DFT results

We ran MGGAC on AlInS2 (C2/c) and found that its electron band mass is 0.15 m₀.